At the r2SCAN meta-GGA level, Fᵢ in columbium (Im-3m, cubic) (ground-state configuration, F adjacent to 6 Nb, F₂ gas as the F reservoir) (remark: not checked against measurements) shows a solution energy (without zero-point energy) of -2.35 eV and a solution energy (with zero-point energy) of -2.32 eV. At the LAK on r²SCAN geometries level, an O atom (bonded to 2 In and 2 Zn; 3.76 Å from the defect) at interstitial H (charge -1; as a hydroxyl; nearest metals Zn at 2.4 Å, In at 2.6 Å, In at 2.6 Å, In at 2.7 Å and In at 2.9 Å) in a-InZnO (In:Zn = 5:1) (remark: such values missed their lab check; a learned potential made the glass; metals trap two of the electrons, and in HSE06 such forms are almost never as stable as charge +1; includes a lasting rearrangement of the glass) shows a quadrupole coupling C_Q of ¹⁷O of 2.35 MHz.